Simulation summary

* α-cristobalite SiO2(101) with 4.9 single silanols per nm², band of the O-C stretch of CH2 bonded to C and O (the highest in wavenumber of 3 such; one mode per cell) at the reacting site after the step O-H* + Hf(OEt)4 → O-Hf(OEt)3* + EtOH, 1.6 nm² cell: rev-vdW-DF2 (remark: such values missed their lab check in r2SCAN+rVV10; the product may have lower forms) harmonic frequency ω 1159 1/cm